First-principles data

PBEsol predicts that a single Ru adatom on a coherently strained Co bilayer on a substrate of Rh(111) (remark: functionals disagree on its spin; the added element's arrangement is assumed) has a distance to the nearest Co atom (at the easiest hop's saddle) of 2.26 Å, a height above the clean surface's outermost atom (at the easiest hop's saddle) of 1.58 Å, a Bader charge (at the easiest hop's saddle) of -0.17 e and a magnitude of its Hirshfeld spin moment (at the easiest hop's saddle) of 1.87 μB.